First-principles data

Formula	Space group	System	Theory	Remark	Ionization potential [eV]	lab value
CaH2O2	-	2D slab	WC	-	4.9	-
CdMnSSe(11-20) slab	No. 160	3.8 Å thick film	PBEsol	not the ground state	4.7	-
Al2PSb(11-20) slab	No. 160	16.6 Å thick film	r2SCAN	-	5.0	-
Cd3SeTe2	Imm2	(010) surface, 6.7 Å film	r2SCAN	-	5.7	-
WSSe	-	neutral S vacancy in a sheet, 36-atom cell	PBE	doubtful	5.0	-
tetragonal ZrO2(100) slab	-	7.2 Å thick film	revPBE	-	5.9	-
BiSbSe3	No. 160	2D slab, 3L	PBE+D3(BJ)	doubtful	5.4	-
MgZnO2(110) slab	No. 123	12.7 Å thick film	PBEsol	-	4.6	-
rock-salt LiCl	Fm-3m	(001) surface, 10.1 Å film	PBE+D3(BJ)	-	7.0	-
MgSiO3(100) slab	No. 12	5.2 Å thick film	PBEsol	-	6.4	-
BiSbTe3	No. 160	2D slab, 1L	PBE+D3(BJ)	doubtful	5.1	-
CuPt-ordered GaAlAs2(11-20) slab	-	8.0 Å thick film	LDA	-	5.4	-
wurtzite ZnSe	P63mc	(10-10) surface, 10.3 Å film	HSEsol	-	6.3	ZnSe (F-43m): ionisation energy = 6.7 eV (sum of band gap and electron affinity)
Cd4HgTe5(100) slab	No. 82	15.4 Å thick film	RPBE	-	4.9	-
Pb2SSe(100) slab	No. 129	6.4 Å thick film	PBEsol	-	4.5	-
In2BAs3(11-20) slab	No. 156	4.0 Å thick film	PBEsol+D3	-	5.1	-
HfC	P63/mmc	(0001) surface, 7.0 Å film	r2SCAN	-	4.1	-
CuNbO3(11-20) slab	No. 167	10.3 Å thick film	PBE	-	5.7	-
Pb5S4Te	C2/m	(100) surface, 12.4 Å film	LDA	-	4.8	-
zinc-blende AlAs	F-43m	(110) surface, 8.1 Å film	PBEsol	-	5.4	AlAs (F-43m): ionisation energy = 6 eV
wurtzite GaP(11-20) slab	No. 186	9.6 Å thick film	HSE06@PBE	-	5.9	GaP (F-43m): ionisation energy = 5.86 eV
LaAlO3	I4/mcm	(100) surface, 10.8 Å film	PBEsol+D3	-	6.2	-
Tl5InI6	-	2D slab	PBE	doubtful	4.9	-
polar orthorhombic HfO2(100) slab	No. 29	5.2 Å thick film	PBE	-	7.4	-
InAlAsSb(11-20) slab	No. 156	13.0 Å thick film	HSEsol	-	5.3	-
rock-salt SrTe(110) slab	No. 225	11.9 Å thick film	RPBE	-	4.0	-
Sn2S3Se	No. 8	2D slab, 1L	LDA	doubtful	6.6	-
SnGeSe4	P2/m	sheet, 1 layer	PBE+D3(BJ)	-	5.7	-
MgBe3O4(010) slab	No. 8	7.1 Å thick film	PBE	-	5.8	-
wurtzite ZnS	P63mc	(11-20) surface, 9.5 Å film	LDA	-	6.3	ZnS (phase not stated): ionisation energy = 7.5 eV
4H-Ge	P63/mmc	(0001) surface, 20.0 Å film, hydrogen-capped	HSEsol	-	4.6	-
Al2NP(11-20) slab	No. 156	6.9 Å thick film	PBEsol	-	5.3	-